SnAg5 (Cmmm) by r2SCAN → reflectance at 589 nm 75.71 %, RI at 589 nm 1.267, imaginary part of the refractive index at 193 nm 1.455
cubic antiperovskite SnSr3O by PBEsol+D3 → cell volume per atom 25.9 A^3/atom
Zn4PtPdY6 (Pmmm), 1 + 1 superlattice by PET-OMat-S (machine-learned potential) → enthalpy of formation -0.62 eV/atom
CoNiFe2 (Imm2) by PET-OMat-S (machine-learned potential) → cell volume per atom 10.6 A^3/atom